DFT results

Task: estimate the DFT-r2SCAN result for an O atom (neighbours Ga at 1.88 Å (which has 3 O), Ga at 1.89 Å (4 O), In at 2.16 Å (5 O); 2.55 Å from the defect) at interstitial H (charge -1; as H on metal; nearest metals Ga at 1.6 Å, In at 2.1 Å, Zn at 2.6 Å, Zn at 3.2 Å and Zn at 3.3 Å) in a-InGaZnO4 cooled at a rate of 3 × 10¹² K/s (remark: not checked against measurements; a learned potential made the glass; usually not the lowest form at this charge; includes a lasting rearrangement of the glass; without the cell's charged background, about 0.2 eV higher per unit of positive charge; with the core hole its sign may differ).
Answer: initial-state oxygen 1s core-electron binding energy minus its mean value in the film without defects 0.03 eV and initial-state contribution to the O 1s binding energy shift, referenced to the same atom with no defect present 0.62 eV

Task: estimate the RPBE//r2SCAN+rVV10 result for the reaction H(surface) + HCl(g) → Cl(surface) + H2(g) on Si(110) with one H on every top Si atom after H→Cl exchange of 7.2 per nm² (1.25 nm² supercell) (remark: r2SCAN+rVV10 missed its lab check on metals).
Answer: integral reaction energy at this coverage, averaged from zero coverage -0.39 eV and average reaction energy from 4.8 per nm² to this coverage -0.17 eV

Task: estimate the rev-vdW-DF2 result for the reaction H2* + F* → HF* + H* on Ru(0001) precovered with 5.9 I per nm² (supercell area of 1.02 nm²) (remark: this method missed its lab check on clean surfaces' barriers; the barrier may be too high, as the path starts above the reactants' lowest state).
Answer: activation energy relative to the separately adsorbed reactants 0.92 eV, E_a,rev (from separately adsorbed products) 0.67 eV and change in apparent activation energy relative to the clean surface, both measured from the gas phase 0.48 eV

Task: estimate the rev-vdW-DF2 result for the band of the O-H stretch of weakly hydrogen-bonded OH bonded to Si (the lower in wavenumber of 2 such; one mode per cell) at the reacting site before the step O-HfCl3* + N2H4 → O-HfCl2(NHNH2)* + HCl (earlier: HfCl4 binds at O-H and loses Cl as HCl) on OH-terminated α-cristobalite SiO2(101) with 4.9 single Si-OH groups per nm² (1.6 nm² surface cell).
Answer: average interatomic distance in the bonds that stretch 0.981 Å

Task: estimate the r2SCAN+rVV10 result for one Sn atom on free-standing monolayer 1H-MoS2 with a vacancy of one Mo and three of its S neighbours (cut from the upper face) (at the transition state for passing through).
Answer: deformation energy of the sheet 0.79 eV

Task: estimate the DFT-r2SCAN result for a Zn atom (bonded to 4 O; 2.54 Å from the defect) at interstitial H (charge -1; as a hydroxyl; nearest metals Zn at 2.4 Å, Zn at 2.5 Å, Zn at 2.6 Å, Ga at 2.6 Å and Zn at 3.0 Å) in amorphous phase of In-Ga-Zn-O with 1:3:6 cation stoichiometry (remark: not checked against measurements; a learned potential made the glass; metals trap two of the electrons, and in HSE06 such forms are almost never as stable as charge +1; includes a lasting rearrangement of the glass; without the cell's charged background, about 0.2 eV higher per unit of positive charge; with the core hole its sign may differ).
Answer: initial-state zinc 1s core-electron binding energy minus its mean value in the film without defects 0.36 eV and initial-state contribution to the Zn 1s binding energy shift, referenced to the same atom with no defect present -0.23 eV

Task: estimate the detailed balance with unit sticking on rev-vdW-DF2 result for Mo(110) with adsorbed Si(CH3)3(N(CH3)2) (remark: this method missed its lab check on binding energies).
Answer: log10 of the desorption rate constant in s⁻¹ at 200 °C 6.9, log10 of the desorption rate constant in s⁻¹ at 300 °C 8.9 and log10 of the desorption rate constant in s⁻¹ at 400 °C 10.2

Task: estimate the r2SCAN on r2SCAN+rVV10 geometries result for an isolated slab with 5 metal-atom layers built from bulk ferroelectric Pca21 HfO2 in the (111) orientation (polarization along c, NH3 adsorbed on both sides, 1 per side per 45 Å² surface cell) (remark: not checked against measurements; sensitive to the arrangement of H).
Answer: ΔE_vac (P+ surface minus P− surface) -1.98 eV

Task: estimate the optB88-vdW//rev-vdW-DF2 result for Hacac adsorbed on Si-terminated MnP-type RhSi(011) (axes b < a < c) (Hacac: acetylacetone (enol)) (remark: the same calculation in rev-vdW-DF2 missed its lab check).
Answer: adsorption energy (negative values indicate binding) -1.57 eV and formation energy (gas-phase references: CH4, H2O, H2) 3.66 eV

Task: estimate the ωB97X-D3(BJ) result for gaseous BF2I⁺ (doublet, cation of: difluoroiodoborane).
Answer: stockholder (Hirshfeld) charge on B 0.43 e, Hirshfeld charge per F atom -0.06 e, stockholder (Hirshfeld) charge on I 0.69 e, Hirshfeld atomic spin population of boron 0.02, Hirshfeld spin population on each F atom 0.01 and Hirshfeld atomic spin population of iodine 0.97

Q: What does optB88-vdW//r2SCAN+rVV10 give for the reaction N-H* + Mo(NtBu)2(NMe2)2 → N-Mo(NtBu)2(NMe2)* + HNMe2 (Mo(NtBu)2(NMe2)2 = bis(tert-butylimido)bis(dimethylamido)molybdenum) at a full inhibitor layer of butanal (bound by butanal → C4H8O*; 0.9 per nm²) on NH2/NH-terminated amorphous Si3N4 (4.3 NH2/nm², 4.3 NH/nm²) (surface cell area 1.16 nm²) (remark: not checked against measurements; its edge-sharing tetrahedra may be unusually reactive; one patch of a glass that a learned potential made; the slab has a lower form)?
A: The ΔE_TS (vs. separated reactants) is -0.67 eV, the increase in TS energy caused by the inhibitor, relative to the uninhibited surface, each at its best site is -0.10 eV, the reaction energy from the separated reactants to the adsorbed products is -1.45 eV and the overall reaction energy, separated reactants to separated products is -0.95 eV.

Q: What does r2SCAN ΔSCF on r2SCAN+rVV10 geometries give for a C atom (in a molecule with no bond to the surface; bonded to H, 2 C and Ru; one of 8 alike) of intact adsorbed Ru(EtCp)2 on bare NiAl(110) surface (at a coverage of 1.08/nm²) (remark: its lab check passed, but had no case like this; the hole is probably overscreened in this small cell)?
A: The C 1s core-level binding energy (CLBE, Fermi-level reference, aligned to one measured peak) is 284.20 eV.

Task: estimate the r2SCAN+rVV10 result for the reaction Mo(CO)6 → Mo(CO)5* + CO* at a full inhibitor layer of benzenethiol (bound by PhSH → C6H5* + S* + ½ H2; 2.0 per nm²) on pristine W(110) (surface cell area 1.48 nm²) (remark: not checked against measurements).
Answer: ΔE_TS (vs. separated reactants) 0.60 eV, activation barrier relative to the adsorbed state 1.21 eV, increase in TS energy caused by the inhibitor, relative to the uninhibited surface, each at its best site 6.21 eV and reaction energy from the separated reactants to the adsorbed products -1.49 eV

Q: What does DFT-PBEsol give for rutile TiO2 with 2 Ti replaced by Al and 1 oxygen vacancy in a supercell of 8 formula units (film orientation: (100), biaxial strain: -1%, configuration: lowest-energy found, space group: P1, axes: ideal rutile, single domain, T: 0 K, strain fixed) (remark: the same calculation in r2SCAN+rVV10 missed its lab check; r2SCAN+rVV10 missed a lab check of how strain shifts anatase's soft mode; undoped rutile TiO2 comes out much too soft)?
A: The out-of-plane polarization change ΔP_⊥ under a field of 1 MV/cm applied in the softer sense is 2.63 μC cm⁻² and the out-of-plane energy storage density at 1 MV/cm (softer polarity) is 1.33 J/cm³.

Task: estimate the RPBE result for the Rh_3 cluster on the bare CoSi2(111) surface, Si-Co-Si trilayer termination (lowest-energy configuration found, surface reaction allowed) (remark: the same calculation in r2SCAN+rVV10 missed its lab check; it reacts with the surface, and a lower structure may well be missing).
Answer: average adatom–adatom binding energy per atom of the cluster, isolated-adatom reference (positive = attractive) -0.61 eV, per-atom energy with the bulk metal as zero -0.25 eV and E_b/n relative to isolated gas-phase atoms (positive = bound) 5.23 eV

Q: What does DFT-r2SCAN give for m-phase Hf0.5Zr0.5O2 (P21/c) containing gadolinium at 12.5% and niobium at 12.5% of all cations (relaxed lattice parameters and positions (zero stress), one Hf12Zr12Gd4Nb4O64 SQS, no configurational averaging) (remark: not checked against measurements)?
A: The relative energy with respect to the ferroelectric Pca2_1 phase is -29.0 meV per formula unit.